crystal	symmetry	case	theory	remark	result
yttrium-doped Hf$_{0.5}$Zr$_{0.5}$O$_2$ in the polar Pca2_1 phase, Y on 12.5% of cation sites with compensating V_O on 3.12% of O sites	-	(001) film, equibiaxial strain -2%, one SQS realization, cell contents Hf$_{14}$Zr$_{14}$Y$_4$O$_{62}$	r2SCAN	not checked against measurements	mean static permittivity (at fixed strain) 23.3; static permittivity normal to the film (at fixed strain) 27.5; mean optical permittivity 4.72; static permittivity along the long axis a (at fixed strain) 19.8; static permittivity along b (at fixed strain) 22.7; static permittivity along the polar axis c (at fixed strain) 27.5
Dy2O3	Ia-3	Si on O's site	r2SCAN	this charge state isn't settled	distance from the Si atom to its nearest neighbour, O (charge +3) 1.69 Å; displacement of the Si atom from the lattice site (charge +3) 2.43 Å; distance from the Si atom to its nearest neighbour, O (charge 0) 1.82 Å; displacement of the Si atom from the lattice site (charge 0) 1.44 Å; distance from the Si atom to its nearest neighbour, Dy (charge -2) 2.52 Å; displacement of the Si atom from the lattice site (charge -2) 0.85 Å
fcc iridium	Fm$\bar{3}$m	Ir-vacancy-assisted migration of Ir-site Mo, path: the lowest for long-range travel	r2SCAN	-	migration barrier 2.87 eV
zinc blende SiGe	-	point defect Si$_\text{i}$, atomically ordered alloy, net magnetization 0 μB/cell (q = +2), 1 μB/cell (q = +1)	HSE06	it has rearranged away from the named sites; one charge is never the lowest (negative U); such values missed their lab check	relaxation energy (charge +2, from the geometry of charge +1) 0.96 eV; relaxation energy (charge +1, from the geometry of charge +2) 0.02 eV
ZnInGaO4	R3m	W on Zn's site, ordered model, charge +4, no free-carrier scattering, 1e20 defects/cm³, averaged over directions	HSE06 (partly with r2SCAN force constants) + T-matrix and Boltzmann transport	the same calculation in r2SCAN missed its lab check on dopants that give free carriers; the defect's scattering is probably a little low; the real, disordered material conducts heat much less well; probably a little high, from the phonon mesh	reduction of the lattice thermal conductivity at 300 K 39 %; added thermal resistivity at 300 K 25 m K/kW
hydroxyl-terminated α-Al$_2$O$_3$(0001), 15.3 bridging OH per nm²	-	reaction O-H* + O-Si(OEt)3* → (O)2Si(OEt)2* + EtOH (later ligand exchange; following O-H* + Si(OEt)4 → O-Si(OEt)3* + EtOH; the grafted Si is bonded to one O of the surface), surface cell area 1.37 nm²	transition-state theory on ωB97M-V//r2SCAN+rVV10	r2SCAN+rVV10 missed its lab check on barriers	log10 of the rate constant of crossing the barrier in s⁻¹ (100 °C) -3.8; log10 of the rate constant of crossing the barrier in s⁻¹ (200 °C) -0.4; log10 of the rate constant of crossing the barrier in s⁻¹ (300 °C) 1.8; log10 of the rate constant of crossing the barrier in s⁻¹ (400 °C) 3.3
amorphous InGaO_x (In/Ga = 1/5)	-	O atom (bonded to 1 In and 2 Ga at 1.84 to 2.12 Å), quenched sample no. 1, free of defects	r2SCAN with semicore states	such values missed their lab check; a learned potential made the glass	quadrupole coupling C_Q of ¹⁷O 6.85 MHz
O vacancy with added H near the amorphous Al$_2$O$_3$/amorphous In$_3$GaZn$_2$O$_8$ interface	-	in the amorphous Al$_2$O$_3$, 1.3 Å away from interface 1	r2SCAN	one site in one model; a nearby site is lower; a lower state of another sort isn't counted; a lower structure may be missing; the passivant doesn't stay bonded at the defect; binding against interstitial H probably comes from the glass's unlike sites, not an attraction; includes a wider rearrangement of the stack; its depth differs with its charge; not checked against measurements	binding energy (positive if bound) relative to interstitial H 5.8 Å into the amorphous Al2O3 (Fermi level at mid-gap of amorphous In3GaZn2O8) 1.23 eV
α-cristobalite SiO2(101) with 4.9 F per nm², after adsorbing 1.2 HF per nm²	-	1.63 nm² cell	r2SCAN+rVV10	a rebuilt layer, which a real surface needn't reach	mean Bader charge before the modification (surface Si bonded to 1 F of the added atoms) 3.37 e; mean Bader charge after the modification (surface Si bonded to 1 F of the added atoms) 3.38 e; mean length of the intact back bonds to O before the modification (surface Si bonded to 1 F of the added atoms) 1.612 Å; mean length of the intact back bonds to O after the modification (surface Si bonded to 1 F of the added atoms) 1.604 Å
a-In–Ga–Zn–O with cation ratio In:Ga:Zn = 1:4:1	-	Ga atom (neighbours O at 1.87, 1.88, 2.03 and 2.08 Å; H at 1.56 Å; nearest metal Ga at 2.90 Å; 1.56 Å from the defect) at an O vacancy holding one H (charge -1; as H on metal; the missing O was bonded to 3 Ga; nearest metals Ga at 1.5 Å, Ga at 1.6 Å, Ga at 2.1 Å, Ga at 2.7 Å and Ga at 3.4 Å)	r2SCAN ΔSCF	not checked against measurements; a learned potential made the glass; metals trap two of the electrons, and in HSE06 such forms are almost never as stable as charge +1; without the cell's charged background, about 0.2 eV higher per unit of positive charge	core-level Ga 2p binding-energy shift (relative to its element's mean in the defect-free film) -0.48 eV
[Au(C$_3$H$_4$N$_2$)(H$_2$O)$_3$]³⁺(aq)	-	square planar, singlet, ligand bound by 1 ring N, protonated at ring N; ligand, in any protonation state: pyrazole	B3LYP-D4/C-PCM with no outer waters	-	bond length from Au to the ligand's ring N 1.980 Å; shortest bond length from Au to water 2.010 Å; longest bond length from Au to water 2.039 Å
the aqueous cleavage of the Si-C bond of SiF3-CH3 (a cluster model of a low-k organosilicate) by HF with H3O⁺	-	3 further explicit waters, etchant at 1 mol/L, its parts already together, associative path	ωB97M-V/C-PCM//B3LYP-D4	this method missed its lab check; the change with temperature is unreliable	log10 of the Eyring rate per bond in s⁻¹ (80 °C, 1 mol/L of preassociated etchant) -13.1
pristine W(110)	-	dicarbonyl(methylcyclopentadienyl)(nitrosyl)molybdenum adsorbed on a full inhibitor layer of bis(dimethylamino)dimethylsilane (bound by SiMe2(NMe2)2 → SiC4H12N* + C2H6N*; 1.3 per nm²), supercell area 1.48 nm², p$_{gas}$ = 10 Pa	transition-state theory on rev-vdW-DF2//r2SCAN+rVV10	not checked against measurements; with estimated vibrations	log10 of the equilibrium fractional coverage by the intact molecule, ignoring reactions (250 °C) -15.6
gas-phase dissociation TaCl4(NHMe)⁻ → TaCl3(NHMe) + Cl⁻	-	-	ωB97M-V//ωB97X-D3(BJ)	not checked against measurements	dissociation energy at 0 K 2.47 eV
ferroelectric orthorhombic hafnium oxide	-	point defect C$_\text{O}$, lowest formation energy configuration for each q	HSE06	the supercell may bias an open shell's anisotropy; it may have changed its form; not checked against measurements	transition level above the valence band top at -2% biaxial strain in the (001) plane (+1/-1) 2.863 eV
the reaction cyclo[C(CHCH)CH(O)CHCHCHCH]* + O* → cyclo[C(CHC)CH(O)CHCHCHCH]* + OH* on Ru(10-15)	-	-	r2SCAN+rVV10//rev-vdW-DF2	not checked against measurements	reaction energy (each species adsorbed separately) -0.42 eV